First-principles data

Q: What does HSE06 give for hexagonal strontium indium arsenide SrIn2As2 [P6_3/mmc]?
A: The cell volume per atom is 28.5 A^3/atom.

Task: estimate the r²SCAN result for Li2GeO3 [P61].
Answer: energy relative to competing phases 15 meV/atom

Task: estimate the PBEsol with the coupling to phonons result for orthorhombic strontium rhenium nitride Sr3ReN4 [Fmm2].
Answer: Sommerfeld constant γ 15.34 mJ/(mol K²)

Q: What does r²SCAN give for PtPb2 [I4/mcm]?
A: The cell volume per atom is 23.8 A^3/atom.

Task: estimate the r²SCAN result for rocksalt YbS [Fm-3m].
Answer: magnetization M 0.00 μB/atom

Q: What does a learned potential give for tetragonal ordered La3In0.5Ga0.5 [P4/mmm] (pair: Ga In)?
A: The lowest energy to swap two atoms with a machine-learned force field (MLFF-optimized cells, not reoptimized by DFT) is 0.01 eV and the energy above the parent crystal of the most favorable other chemical ordering, from a machine-learning interatomic potential in cells optimized by it and not by DFT (smallest cells, or any if clearly below the parent) is 0.0 meV/atom.

Task: estimate the PBE, for the best-conducting or the mean polarisation result for tetragonal Li-Hg-In compound Li2Hg2In [I4mm] (wavelength: 250, thickness: 10).
Answer: first plasmon energy Ep (best-conducting or mean polarisation) 9.74 eV

Task: estimate the HSE06 result for triclinic Si2TeO7 [P-1].
Answer: calculated band gap 5.01 eV

Q: What does r²SCAN give for rhombohedral dysprosium nickel arsenide Dy2NiAs2 [R-3m]?
A: The theoretical density is 8.68 g/cc, the energy relative to competing phases is 24 meV/atom and the D(EF) is 0.18 per eV per atom.

Task: estimate the r²SCAN+rVV10 result for orthorhombic sodium calcium tantalum sulfide NaCaTaS4 [Pnma].
Answer: formation energy per atom -1.55 eV per atom

Task: estimate the r²SCAN result for hexagonal magnesium platinum silicide Mg2PtSi [P6_3/mmc].
Answer: magnetization M 0.00 μB/atom

Q: What does r²SCAN+rVV10 give for orthorhombic CsBePO4 [Pnma] (remark: without LO-TO splitting)?
A: The highest optical phonon frequency at Γ is 1211 1/cm.